Relaxed structures from a DFT study of GaEt3 adsorbed on bare Al(111)

They can include metastable forms and reference structures, such as a clean host or a free molecule. Learned potentials proposed many of the starting structures, and made any amorphous part.

A slab (Al64C6GaH15), relaxed in r2SCAN+rVV10 with the first 32 atoms held:
86
Lattice="11.281 0 0 -5.6405 9.7697 0 0 0 28" pbc="T T F"
Al 0 1.628 5
Al 2.82 1.628 5
Al 5.641 1.628 5
Al 8.461 1.628 5
Al -1.41 4.071 5
Al 1.41 4.071 5
Al 4.23 4.071 5
Al 7.051 4.071 5
Al -2.82 6.513 5
Al 0 6.513 5
Al 2.82 6.513 5
Al 5.641 6.513 5
Al -4.23 8.956 5
Al -1.41 8.956 5
Al 1.41 8.956 5
Al 4.23 8.956 5
Al 1.41 0.814 7.303
Al 4.23 0.814 7.303
Al 7.051 0.814 7.303
Al 9.871 0.814 7.303
Al 0 3.257 7.303
Al 2.82 3.257 7.303
Al 5.641 3.257 7.303
Al 8.461 3.257 7.303
Al -1.41 5.699 7.303
Al 1.41 5.699 7.303
Al 4.23 5.699 7.303
Al 7.051 5.699 7.303
Al -2.82 8.141 7.303
Al 0 8.141 7.303
Al 2.82 8.141 7.303
Al 5.641 8.141 7.303
Al 2.81 0.003 9.613
Al 5.626 0.005 9.61
Al 8.447 0.007 9.611
Al 11.273 0.004 9.613
Al 4.217 2.447 9.613
Al 7.036 2.45 9.61
Al 1.404 2.457 9.612
Al 9.859 2.451 9.604
Al 0 4.898 9.646
Al 2.799 4.894 9.644
Al 5.627 4.889 9.609
Al 8.446 4.898 9.608
Al -1.414 7.33 9.607
Al 1.398 7.319 9.64
Al 4.212 7.326 9.607
Al 7.043 7.338 9.61
Al -0.01 1.633 11.918
Al 2.812 1.631 11.936
Al 5.627 1.633 11.943
Al 8.447 1.638 11.933
Al -1.436 4.08 11.907
Al 4.219 4.067 11.918
Al 7.036 4.08 11.939
Al -2.835 6.523 11.932
Al 5.633 6.52 11.917
Al -4.239 8.963 11.942
Al -1.423 8.964 11.928
Al 1.403 8.969 11.922
Al 4.222 8.968 11.921
Al 1.387 4.074 12.022
Al -0.013 6.516 11.991
Al 2.805 6.516 12.013
H -0.696 3.097 14.525
Ga 1.374 5.675 14.505
H 3.517 7.312 14.461
H 4.56 4.958 14.643
H -0.249 7.774 14.652
H 1.848 3.078 14.806
H -1.16 6.276 14.803
C 3.116 6.529 15.112
C -0.228 6.773 15.092
C 1.211 3.82 15.297
C -0.205 3.298 15.484
C 4.208 5.541 15.502
H 5.085 6.044 15.921
H -0.228 2.361 16.05
H -0.838 4.015 16.013
H 2.759 7.067 16
H 3.856 4.823 16.245
H 1.675 3.994 16.279
C -0.137 6.881 16.619
H 0.729 7.468 16.929
H -1.023 7.369 17.036
H -0.053 5.901 17.097

A slab (Al64C6GaH15), relaxed in r2SCAN+rVV10 with the first 32 atoms held:
86
Lattice="11.281 0 0 -5.6405 9.7697 0 0 0 28" pbc="T T F"
Al 0 1.628 5
Al 2.82 1.628 5
Al 5.641 1.628 5
Al 8.461 1.628 5
Al -1.41 4.071 5
Al 1.41 4.071 5
Al 4.23 4.071 5
Al 7.051 4.071 5
Al -2.82 6.513 5
Al 0 6.513 5
Al 2.82 6.513 5
Al 5.641 6.513 5
Al -4.23 8.956 5
Al -1.41 8.956 5
Al 1.41 8.956 5
Al 4.23 8.956 5
Al 1.41 0.814 7.303
Al 4.23 0.814 7.303
Al 7.051 0.814 7.303
Al 9.871 0.814 7.303
Al 0 3.257 7.303
Al 2.82 3.257 7.303
Al 5.641 3.257 7.303
Al 8.461 3.257 7.303
Al -1.41 5.699 7.303
Al 1.41 5.699 7.303
Al 4.23 5.699 7.303
Al 7.051 5.699 7.303
Al -2.82 8.141 7.303
Al 0 8.141 7.303
Al 2.82 8.141 7.303
Al 5.641 8.141 7.303
Al 2.801 0.004 9.607
Al 5.627 0.005 9.606
Al 8.453 0.005 9.616
Al 11.268 0.002 9.609
Al 7.042 2.447 9.609
Al -1.419 2.458 9.612
Al 1.397 2.451 9.604
Al 4.217 2.45 9.607
Al -2.816 4.9 9.647
Al -0.021 4.899 9.645
Al 2.81 4.895 9.609
Al 5.63 4.897 9.603
Al -4.232 7.33 9.61
Al -1.424 7.317 9.649
Al 1.392 7.326 9.613
Al 4.222 7.337 9.61
Al -0.011 1.633 11.915
Al 2.804 1.637 11.93
Al 5.626 1.635 11.933
Al 8.447 1.633 11.937
Al 1.407 4.086 11.906
Al 4.219 4.082 11.93
Al 7.04 4.068 11.906
Al 2.813 6.521 11.931
Al 5.626 6.523 11.922
Al -4.25 8.965 11.933
Al -1.435 8.968 11.909
Al 1.397 8.963 11.923
Al 4.218 8.962 11.939
Al -1.422 4.08 12.028
Al -2.835 6.516 12.018
Al -0.02 6.529 12.028
H 0.908 3.279 14.514
H 6.7 4.804 14.527
Ga -1.392 5.69 14.523
H -0.523 8.886 14.523
H -3.62 7.191 14.63
H -1.632 3.029 14.718
H 1.021 6.838 14.698
C -1.079 3.818 15.237
C -3.191 6.354 15.189
C 0.068 6.908 15.231
C 0.372 3.42 15.459
C 7.047 5.278 15.453
C -0.329 8.357 15.463
H 6.157 5.682 15.947
H 0.459 2.476 16.008
H 0.921 4.178 16.022
H 0.457 8.921 15.979
H 7.44 4.478 16.085
H -2.862 6.791 16.142
H -1.238 8.44 16.062
H -1.583 3.928 16.208
H 0.244 6.414 16.198

A slab (Al64C6GaH15), relaxed in r2SCAN+rVV10 with the first 32 atoms held:
86
Lattice="11.281 0 0 -5.6405 9.7697 0 0 0 28" pbc="T T F"
Al 0 1.628 5
Al 2.82 1.628 5
Al 5.641 1.628 5
Al 8.461 1.628 5
Al -1.41 4.071 5
Al 1.41 4.071 5
Al 4.23 4.071 5
Al 7.051 4.071 5
Al -2.82 6.513 5
Al 0 6.513 5
Al 2.82 6.513 5
Al 5.641 6.513 5
Al -4.23 8.956 5
Al -1.41 8.956 5
Al 1.41 8.956 5
Al 4.23 8.956 5
Al 1.41 0.814 7.303
Al 4.23 0.814 7.303
Al 7.051 0.814 7.303
Al 9.871 0.814 7.303
Al 0 3.257 7.303
Al 2.82 3.257 7.303
Al 5.641 3.257 7.303
Al 8.461 3.257 7.303
Al -1.41 5.699 7.303
Al 1.41 5.699 7.303
Al 4.23 5.699 7.303
Al 7.051 5.699 7.303
Al -2.82 8.141 7.303
Al 0 8.141 7.303
Al 2.82 8.141 7.303
Al 5.641 8.141 7.303
Al 2.81 0.011 9.603
Al 5.644 0.015 9.647
Al 8.44 0.014 9.645
Al 11.27 0.01 9.609
Al 4.228 2.445 9.609
Al 7.037 2.432 9.648
Al 9.853 2.441 9.613
Al 1.401 2.452 9.609
Al -0.008 4.89 9.616
Al 2.806 4.887 9.609
Al 5.621 4.889 9.607
Al 8.447 4.89 9.607
Al -1.419 7.332 9.609
Al 1.401 7.343 9.611
Al 4.218 7.337 9.605
Al 7.038 7.335 9.608
Al -0.007 1.637 11.93
Al 2.806 1.639 11.919
Al -1.424 4.077 11.923
Al 1.397 4.077 11.939
Al 4.211 4.081 11.931
Al 7.025 4.083 11.91
Al -2.836 6.519 11.934
Al -0.014 6.517 11.934
Al 2.808 6.519 11.915
Al 5.624 6.522 11.931
Al -4.242 8.967 11.931
Al -1.422 8.953 11.908
Al 4.227 8.97 11.909
Al 5.625 1.632 12.016
Al 8.44 1.643 12.026
Al 1.397 8.966 12.026
H 3.845 0.025 14.535
Ga 7.059 0.809 14.525
H 8.022 3.973 14.541
H 3.637 8.093 14.53
H 4.881 2.384 14.62
H 9.509 1.875 14.689
H 1.083 7.928 14.707
C 5.282 1.536 15.184
C 8.563 1.973 15.23
C 1.66 8.694 15.235
C 4.203 0.498 15.456
C 8.218 3.434 15.475
C 3.093 8.24 15.47
H 3.324 0.938 15.941
H -2.25 3.969 15.978
H 3.136 7.286 16.007
H 5.626 1.969 16.134
H 7.324 3.543 16.093
H 3.661 8.97 16.05
H -1.075 9.464 16.1
H 8.731 1.466 16.191
H 1.151 8.821 16.201

A slab (Al64C6GaH15), relaxed in r2SCAN+rVV10 with the first 32 atoms held:
86
Lattice="11.281 0 0 -5.6405 9.7697 0 0 0 28" pbc="T T F"
Al 0 1.628 5
Al 2.82 1.628 5
Al 5.641 1.628 5
Al 8.461 1.628 5
Al -1.41 4.071 5
Al 1.41 4.071 5
Al 4.23 4.071 5
Al 7.051 4.071 5
Al -2.82 6.513 5
Al 0 6.513 5
Al 2.82 6.513 5
Al 5.641 6.513 5
Al -4.23 8.956 5
Al -1.41 8.956 5
Al 1.41 8.956 5
Al 4.23 8.956 5
Al 1.41 0.814 7.303
Al 4.23 0.814 7.303
Al 7.051 0.814 7.303
Al 9.871 0.814 7.303
Al 0 3.257 7.303
Al 2.82 3.257 7.303
Al 5.641 3.257 7.303
Al 8.461 3.257 7.303
Al -1.41 5.699 7.303
Al 1.41 5.699 7.303
Al 4.23 5.699 7.303
Al 7.051 5.699 7.303
Al -2.82 8.141 7.303
Al 0 8.141 7.303
Al 2.82 8.141 7.303
Al 5.641 8.141 7.303
Al 2.803 0.009 9.613
Al 5.631 0.006 9.613
Al 8.45 0.004 9.625
Al 11.267 0.007 9.622
Al 1.397 2.449 9.615
Al 7.04 2.446 9.61
Al 4.217 2.451 9.617
Al 9.86 2.451 9.619
Al -0.016 4.895 9.624
Al 2.81 4.894 9.613
Al 5.627 4.896 9.614
Al 8.454 4.894 9.617
Al -1.422 7.33 9.619
Al 1.397 7.333 9.621
Al 4.22 7.337 9.623
Al 7.037 7.336 9.617
Al -0.017 1.64 11.95
Al 2.802 1.64 11.948
Al 5.624 1.637 11.94
Al 8.444 1.637 11.944
Al 1.396 4.082 11.922
Al 4.216 4.081 11.948
Al 7.036 4.079 11.915
Al -2.834 6.522 11.945
Al 2.806 6.521 11.944
Al -4.248 8.967 11.948
Al -1.429 8.966 11.915
Al -1.426 4.088 11.964
Al -0.024 6.522 11.969
Al 5.626 6.524 11.952
Al 1.392 8.962 11.951
Al 4.214 8.965 11.956
H 1.267 3.927 14.707
H 7.148 4.309 14.693
H -1.096 8.794 14.699
H -1.809 3.175 14.79
H 1.088 6.505 14.795
H -3.241 7.35 14.764
Ga -1.323 5.679 15.27
C -2.161 3.898 15.535
C 0.637 5.844 15.543
C -2.451 7.293 15.522
C 7.597 3.91 15.611
C 1.385 4.517 15.624
C -1.68 8.607 15.608
H -2.336 9.472 15.75
H 7.174 2.912 15.765
H 2.461 4.648 15.781
H 1.008 3.892 16.438
H 7.24 4.548 16.424
H -0.963 8.599 16.433
H -1.739 3.542 16.486
H 0.733 6.39 16.491
H -2.986 7.108 16.464

A slab (Al64C6GaH15), relaxed in r2SCAN+rVV10 with the first 32 atoms held:
86
Lattice="11.281 0 0 -5.6405 9.7697 0 0 0 28" pbc="T T F"
Al 0 1.628 5
Al 2.82 1.628 5
Al 5.641 1.628 5
Al 8.461 1.628 5
Al -1.41 4.071 5
Al 1.41 4.071 5
Al 4.23 4.071 5
Al 7.051 4.071 5
Al -2.82 6.513 5
Al 0 6.513 5
Al 2.82 6.513 5
Al 5.641 6.513 5
Al -4.23 8.956 5
Al -1.41 8.956 5
Al 1.41 8.956 5
Al 4.23 8.956 5
Al 1.41 0.814 7.303
Al 4.23 0.814 7.303
Al 7.051 0.814 7.303
Al 9.871 0.814 7.303
Al 0 3.257 7.303
Al 2.82 3.257 7.303
Al 5.641 3.257 7.303
Al 8.461 3.257 7.303
Al -1.41 5.699 7.303
Al 1.41 5.699 7.303
Al 4.23 5.699 7.303
Al 7.051 5.699 7.303
Al -2.82 8.141 7.303
Al 0 8.141 7.303
Al 2.82 8.141 7.303
Al 5.641 8.141 7.303
Al 2.812 0.006 9.607
Al 5.639 0.002 9.634
Al 1.4 2.446 9.61
Al 4.226 2.446 9.612
Al 7.035 2.438 9.598
Al 9.856 2.44 9.604
Al -0.003 4.893 9.6
Al 2.817 4.902 9.615
Al 5.636 4.925 9.621
Al 8.459 4.883 9.586
Al -1.419 7.345 9.595
Al 7.011 7.309 9.616
Al 5.617 9.762 9.608
Al 4.245 7.314 9.696
Al 1.416 7.353 9.659
Al 2.796 9.75 9.659
Al -0.025 1.633 11.932
Al 2.794 1.641 11.932
Al 8.439 1.639 11.916
Al 5.609 1.657 11.933
Al -1.416 4.072 11.91
Al 1.39 4.078 11.933
Al 4.224 4.094 11.903
Al 7.047 4.076 11.878
Al -2.835 6.513 11.871
Al -0.033 6.524 11.892
Al -4.267 8.954 11.895
Al -1.449 8.971 11.929
Al 2.823 6.495 11.987
Al 4.221 8.948 11.973
Al 1.326 9.013 12.025
Al 5.631 6.515 12.541
Ga 2.595 8.148 14.174
C 5.822 6.378 14.55
H 0.622 6.569 14.734
H 5.986 5.318 14.777
H -3.376 6.969 14.836
H 4.629 9.714 14.789
H 8.235 1.422 15.009
H 4.845 6.621 14.982
H -4.519 8.296 15
H 2.647 5.088 15.123
C 6.907 7.23 15.203
C 1.483 6.92 15.309
C 3.734 9.357 15.303
C 8.545 0.758 15.823
C 2.253 5.746 15.903
H 1.093 7.569 16.103
H 4.074 8.722 16.13
H 7.634 0.423 16.326
H 6.923 7.107 16.291
H 9.108 1.366 16.539
H 3.103 6.078 16.505
H 1.616 5.137 16.552

A slab (Al64C6GaH15), relaxed in r2SCAN+rVV10 with the first 32 atoms held:
86
Lattice="11.281 0 0 -5.6405 9.7697 0 0 0 28" pbc="T T F"
Al 0 1.628 5
Al 2.82 1.628 5
Al 5.641 1.628 5
Al 8.461 1.628 5
Al -1.41 4.071 5
Al 1.41 4.071 5
Al 4.23 4.071 5
Al 7.051 4.071 5
Al -2.82 6.513 5
Al 0 6.513 5
Al 2.82 6.513 5
Al 5.641 6.513 5
Al -4.23 8.956 5
Al -1.41 8.956 5
Al 1.41 8.956 5
Al 4.23 8.956 5
Al 1.41 0.814 7.303
Al 4.23 0.814 7.303
Al 7.051 0.814 7.303
Al 9.871 0.814 7.303
Al 0 3.257 7.303
Al 2.82 3.257 7.303
Al 5.641 3.257 7.303
Al 8.461 3.257 7.303
Al -1.41 5.699 7.303
Al 1.41 5.699 7.303
Al 4.23 5.699 7.303
Al 7.051 5.699 7.303
Al -2.82 8.141 7.303
Al 0 8.141 7.303
Al 2.82 8.141 7.303
Al 5.641 8.141 7.303
Al 8.44 -0.001 9.599
Al 11.264 0.015 9.598
Al 1.431 2.43 9.632
Al 4.195 2.422 9.618
Al 7.034 2.447 9.608
Al 9.859 2.45 9.608
Al -2.818 4.888 9.611
Al -0.007 4.891 9.607
Al 2.807 4.902 9.595
Al 5.637 4.888 9.6
Al -4.228 7.343 9.603
Al 1.388 7.333 9.646
Al 4.21 7.331 9.607
Al 2.821 0.038 9.651
Al -1.409 7.351 9.66
Al -0.021 9.758 9.655
Al -0.036 1.631 11.899
Al 5.607 1.64 11.911
Al 8.432 1.633 11.926
Al -1.432 4.074 11.93
Al 1.407 4.082 11.88
Al 4.202 4.08 11.882
Al 7.037 4.076 11.928
Al -2.842 6.524 11.912
Al 2.801 6.522 11.95
Al 5.625 6.522 11.915
Al -4.269 8.976 11.895
Al 1.4 8.956 11.945
Al 4.201 8.957 11.921
Al 0.006 6.481 11.979
Al -1.467 9.004 12.013
Al 2.774 1.656 12.506
Ga -0.044 8.092 14.14
C 2.678 1.758 14.521
H 2.198 9.387 14.706
H 2.038 2.615 14.764
H 3.684 2.025 14.866
H -2.131 6.732 14.885
H 1.155 0.262 14.964
H 6.063 1.377 14.969
H -0.258 5.048 15.027
H -2.845 9.404 15.015
C 2.182 0.51 15.248
C 1.268 9.16 15.231
C -1.184 6.989 15.366
C 6.264 0.661 15.773
C -0.454 5.741 15.851
H 1.524 8.473 16.047
H -1.415 7.654 16.206
H 5.312 0.46 16.271
H 2.195 0.637 16.336
H 0.511 5.983 16.305
H 6.912 1.166 16.497
H -1.038 5.199 16.6

A slab (Al64C6GaH15), relaxed in rev-vdW-DF2 with the first 32 atoms held:
86
Lattice="11.4311 0 0 -5.7155 9.8996 0 0 0 28.3724" pbc="T T F"
Al 0 1.65 5.066
Al 2.857 1.65 5.066
Al 5.716 1.65 5.066
Al 8.573 1.65 5.066
Al -1.429 4.125 5.066
Al 1.429 4.125 5.066
Al 4.286 4.125 5.066
Al 7.145 4.125 5.066
Al -2.857 6.6 5.066
Al 0 6.6 5.066
Al 2.857 6.6 5.066
Al 5.716 6.6 5.066
Al -4.286 9.075 5.066
Al -1.429 9.075 5.066
Al 1.429 9.075 5.066
Al 4.286 9.075 5.066
Al 1.429 0.825 7.4
Al 4.286 0.825 7.4
Al 7.145 0.825 7.4
Al 10.002 0.825 7.4
Al 0 3.3 7.4
Al 2.858 3.3 7.4
Al 5.716 3.3 7.4
Al 8.573 3.3 7.4
Al -1.429 5.775 7.4
Al 1.429 5.775 7.4
Al 4.286 5.775 7.4
Al 7.145 5.775 7.4
Al -2.857 8.249 7.4
Al 0 8.249 7.4
Al 2.858 8.249 7.4
Al 5.716 8.249 7.4
Al -1.422 2.469 9.733
Al 1.443 2.475 9.739
Al 4.294 2.465 9.744
Al 7.149 2.469 9.743
Al 5.723 4.941 9.738
Al -2.854 4.951 9.738
Al -4.274 7.424 9.742
Al -1.415 7.417 9.732
Al 4.291 7.414 9.734
Al -5.704 9.89 9.747
Al -2.849 9.89 9.746
Al 0.006 9.893 9.743
Al 2.866 9.893 9.747
Al 2.856 4.945 9.77
Al 0.02 4.951 9.768
Al 1.436 7.405 9.762
Al 0.025 1.632 12.086
Al 2.885 1.63 12.111
Al 5.739 1.632 12.118
Al 8.597 1.636 12.108
Al -1.419 4.114 12.068
Al 4.306 4.099 12.085
Al 7.164 4.112 12.112
Al -2.836 6.589 12.104
Al 0.022 6.578 12.142
Al 5.743 6.585 12.085
Al -4.258 9.06 12.122
Al -1.403 9.059 12.099
Al 1.459 9.061 12.095
Al 4.315 9.063 12.103
Al 1.442 4.105 12.185
Al 2.878 6.577 12.16
H 3.582 7.309 14.649
H -0.75 3.235 14.675
Ga 1.425 5.699 14.747
H 4.61 4.937 14.793
H -0.148 7.846 14.798
H 1.815 3.067 14.917
H -1.119 6.368 14.95
C 3.198 6.528 15.327
C -0.179 6.849 15.268
C 1.212 3.805 15.47
C -0.227 3.328 15.645
C 4.291 5.521 15.676
H -0.281 2.336 16.126
H 5.197 6.011 16.074
H 2.879 7.076 16.235
H -0.821 4.024 16.256
H 3.952 4.793 16.429
H 1.702 3.902 16.458
C -0.141 6.99 16.797
H 0.753 7.538 17.133
H -1.019 7.544 17.171
H -0.136 6.013 17.305

A slab (Al64C6GaH15), relaxed in vdW-DF2 with the first 32 atoms held:
86
Lattice="11.5698 0 0 -5.7849 10.0198 0 0 0 28.7168" pbc="T T F"
Al 0 1.67 5.128
Al 2.892 1.67 5.128
Al 5.785 1.67 5.128
Al 8.678 1.67 5.128
Al -1.446 4.175 5.128
Al 1.446 4.175 5.128
Al 4.338 4.175 5.128
Al 7.231 4.175 5.128
Al -2.892 6.68 5.128
Al 0 6.68 5.128
Al 2.892 6.68 5.128
Al 5.785 6.68 5.128
Al -4.338 9.185 5.128
Al -1.446 9.185 5.128
Al 1.446 9.185 5.128
Al 4.338 9.185 5.128
Al 1.446 0.835 7.49
Al 4.338 0.835 7.49
Al 7.231 0.835 7.49
Al 10.124 0.835 7.49
Al 0 3.34 7.49
Al 2.892 3.34 7.49
Al 5.785 3.34 7.49
Al 8.678 3.34 7.49
Al -1.446 5.845 7.49
Al 1.446 5.845 7.49
Al 4.338 5.845 7.49
Al 7.231 5.845 7.49
Al -2.892 8.349 7.49
Al 0 8.349 7.49
Al 2.892 8.349 7.49
Al 5.785 8.349 7.49
Al -1.428 2.487 9.864
Al 1.472 2.481 9.858
Al 4.366 2.485 9.878
Al 7.252 2.49 9.88
Al -2.875 4.995 9.874
Al 0.019 4.993 9.851
Al 2.92 4.99 9.855
Al 5.813 4.991 9.87
Al -4.312 7.502 9.879
Al -1.43 7.503 9.863
Al 1.468 7.503 9.854
Al 4.366 7.502 9.856
Al -5.759 10.002 9.874
Al -2.869 10.002 9.883
Al 0.021 10.01 9.872
Al 2.915 10.01 9.867
Al 1.484 4.146 12.231
Al 0.042 6.65 12.235
Al 2.926 6.652 12.24
Al 0.038 1.642 12.268
Al 2.933 1.642 12.296
Al 5.826 1.645 12.305
Al 8.717 1.645 12.288
Al -1.408 4.149 12.255
Al 4.377 4.146 12.272
Al 7.27 4.149 12.302
Al -2.852 6.652 12.298
Al 5.824 6.653 12.267
Al -4.298 9.157 12.307
Al -1.404 9.158 12.288
Al 1.487 9.161 12.26
Al 4.376 9.159 12.268
H -0.461 3.79 15.338
H 3.477 7.842 15.345
H 2.115 3.699 15.428
H 4.719 5.588 15.373
H -0.907 6.724 15.471
H 0.027 8.217 15.535
Ga 1.597 6.177 16.011
C -0.134 7.256 16.034
C 1.515 4.152 16.228
C 3.386 7.137 16.179
H 0.108 2.46 16.346
C 0.092 3.552 16.253
C 4.625 6.22 16.263
H 5.555 6.793 16.352
H -0.492 3.944 17.09
H 4.57 5.55 17.126
H 3.307 7.757 17.081
H 2.047 3.918 17.158
C -0.608 7.486 17.494
H -1.537 8.066 17.527
H -0.8 6.54 18.009
H 0.136 8.034 18.079

A slab (Al64C6GaH15), relaxed in rev-vdW-DF2 with the first 32 atoms held:
86
Lattice="11.4311 0 0 -5.7155 9.8996 0 0 0 28.3724" pbc="T T F"
Al 0 1.65 5.066
Al 2.857 1.65 5.066
Al 5.716 1.65 5.066
Al 8.573 1.65 5.066
Al -1.429 4.125 5.066
Al 1.429 4.125 5.066
Al 4.286 4.125 5.066
Al 7.145 4.125 5.066
Al -2.857 6.6 5.066
Al 0 6.6 5.066
Al 2.857 6.6 5.066
Al 5.716 6.6 5.066
Al -4.286 9.075 5.066
Al -1.429 9.075 5.066
Al 1.429 9.075 5.066
Al 4.286 9.075 5.066
Al 1.429 0.825 7.4
Al 4.286 0.825 7.4
Al 7.145 0.825 7.4
Al 10.002 0.825 7.4
Al 0 3.3 7.4
Al 2.858 3.3 7.4
Al 5.716 3.3 7.4
Al 8.573 3.3 7.4
Al -1.429 5.775 7.4
Al 1.429 5.775 7.4
Al 4.286 5.775 7.4
Al 7.145 5.775 7.4
Al -2.857 8.249 7.4
Al 0 8.249 7.4
Al 2.858 8.249 7.4
Al 5.716 8.249 7.4
Al 0.002 0.007 9.728
Al 4.267 2.442 9.738
Al -1.421 2.471 9.737
Al 1.469 2.451 9.742
Al 7.146 2.467 9.743
Al -2.836 4.938 9.745
Al 0.01 4.942 9.731
Al 5.734 4.943 9.733
Al 2.867 4.958 9.72
Al -4.264 7.432 9.735
Al 4.285 7.418 9.734
Al 2.852 9.891 9.722
Al 2.876 0.035 9.778
Al -1.412 7.444 9.807
Al 1.42 7.418 9.774
Al -0.013 9.875 9.802
Al 1.469 4.104 12.029
Al 4.285 4.106 12.045
Al 0.002 1.647 12.057
Al 5.691 1.649 12.083
Al 8.574 1.634 12.101
Al -1.42 4.104 12.1
Al 7.165 4.11 12.112
Al 0.052 6.526 12.143
Al -2.848 6.599 12.081
Al 2.875 6.586 12.107
Al 5.737 6.593 12.087
Al -4.302 9.103 12.058
Al 1.445 9.053 12.096
Al 4.286 9.06 12.084
Al -1.494 9.143 12.221
Al 2.834 1.685 12.77
Ga -0.087 8.169 14.305
C 2.71 1.773 14.787
H 2.191 9.443 14.824
H 2.054 2.631 15.022
H -2.107 6.666 15.008
H 6.144 1.348 15.089
H -0.126 5.082 15.136
H 1.183 0.248 15.168
H 3.716 2.046 15.153
H -2.872 9.536 15.264
C 1.262 9.247 15.382
C 2.207 0.509 15.488
C -1.176 6.964 15.516
C 6.376 0.649 15.911
C -0.379 5.745 15.981
H 1.526 8.565 16.21
H -1.456 7.604 16.371
H 5.439 0.477 16.465
H 0.569 6.032 16.463
H 2.184 0.625 16.585
H 7.07 1.171 16.592
H -0.946 5.142 16.71

A slab (Al64C6GaH15), relaxed in vdW-DF2 with the first 32 atoms held:
86
Lattice="11.5698 0 0 -5.7849 10.0198 0 0 0 28.7168" pbc="T T F"
Al 0 1.67 5.128
Al 2.892 1.67 5.128
Al 5.785 1.67 5.128
Al 8.678 1.67 5.128
Al -1.446 4.175 5.128
Al 1.446 4.175 5.128
Al 4.338 4.175 5.128
Al 7.231 4.175 5.128
Al -2.892 6.68 5.128
Al 0 6.68 5.128
Al 2.892 6.68 5.128
Al 5.785 6.68 5.128
Al -4.338 9.185 5.128
Al -1.446 9.185 5.128
Al 1.446 9.185 5.128
Al 4.338 9.185 5.128
Al 1.446 0.835 7.49
Al 4.338 0.835 7.49
Al 7.231 0.835 7.49
Al 10.124 0.835 7.49
Al 0 3.34 7.49
Al 2.892 3.34 7.49
Al 5.785 3.34 7.49
Al 8.678 3.34 7.49
Al -1.446 5.845 7.49
Al 1.446 5.845 7.49
Al 4.338 5.845 7.49
Al 7.231 5.845 7.49
Al -2.892 8.349 7.49
Al 0 8.349 7.49
Al 2.892 8.349 7.49
Al 5.785 8.349 7.49
Al 8.702 0.003 9.837
Al 1.471 2.49 9.824
Al 4.312 2.465 9.836
Al -4.299 7.508 9.846
Al 4.348 7.5 9.849
Al -5.763 10.018 9.847
Al 2.925 0.016 9.869
Al -1.433 2.5 9.857
Al 7.237 2.484 9.879
Al -2.864 4.984 9.859
Al 0.009 5.032 9.89
Al 2.888 5.004 9.857
Al 5.796 4.986 9.858
Al 1.43 7.49 9.87
Al -0.021 9.989 9.903
Al -1.396 7.537 10.027
Al 1.524 9.179 12.15
Al 5.715 1.625 12.249
Al 0.061 1.673 12.202
Al -1.436 4.143 12.25
Al 1.494 4.123 12.206
Al 4.311 4.1 12.207
Al -2.926 6.632 12.217
Al 5.795 6.649 12.239
Al 2.906 6.651 12.239
Al -4.292 9.234 12.202
Al 4.401 9.167 12.233
Al 8.718 1.648 12.29
Al 7.23 4.106 12.292
Al 0.054 6.584 12.521
Al -1.476 9.178 12.548
Al 2.862 1.69 13.202
Ga -0.587 7.901 14.825
C 2.764 1.779 15.224
H 1.846 8.839 15.277
H -2.953 6.876 15.41
H 6.201 0.897 15.55
H 2.325 2.754 15.474
H 0.919 0.639 15.592
H 3.792 1.8 15.603
H -1.397 4.87 15.58
H -3.402 9.683 15.698
C 1.965 0.65 15.918
C 0.935 8.81 15.882
C -2.015 6.941 15.967
C 6.353 0.204 16.384
C -1.551 5.543 16.43
H 1.129 8.141 16.727
H -2.19 7.595 16.829
H 5.433 0.199 16.975
H 7.144 0.625 17.014
H 1.964 0.767 17.007
H -0.607 5.592 16.982
H -2.289 5.071 17.088
